Computed values

Q: What does DFT-HSE06 give for Hg27S26Cl in F-43m?
A: The density is 7.35 g/cm³ and the energy above competing phases is 9 meV/atom.

Q: What does DFT-r2SCAN give for molybdenum manganese boride (Mo3Mn3B8) in Pmm2 (remark: the magnetic order is undecided)?
A: The net magnetic moment is 0.00 μB per atom.

Task: estimate the r²SCAN+rVV10 result for niobium telluride (Nb3Te) in Pm-3n.
Answer: density 9.30 g/cm³, energy above competing phases 0 meV/atom, cohesive energy 5.97 eV/atom and states at Fermi level 0.50 per eV per atom

Q: What does r²SCAN+rVV10 give for a (0001) slab of BiTeI in P3m1?
A: The surface energy is 0.14 J/m².

Task: estimate the r²SCAN+rVV10 result for Ag2BeSiSe4 in I-4.
Answer: elongation of the equilibrium shape 1.11, flatness of the equilibrium shape 1, share of the equilibrium shape on its main form of face 61 %, mean surface energy of the equilibrium shape 0.53 J/m², formation energy of a 5 nm particle -0.372 eV per atom and sphericity of the equilibrium shape 0.93

Task: estimate the r²SCAN+rVV10 result for a (10-14) slab of mercury cadmium telluride (HgCdTe2) in R3m.
Answer: surface energy 0.34 J/m²

Q: What does DFT-r2SCAN give for gadolinium palladium oxide (GdPd2O4) in I4_1/a?
A: The formation energy is -1.76 eV per atom.

Task: estimate the DFT-HSE06 result for iridarsenite (IrAs2) in P21/c.
Answer: calculated band gap 1.35 eV
In the lab, it shows an optical gap of 1.0 eV (300 K, direct, approximate).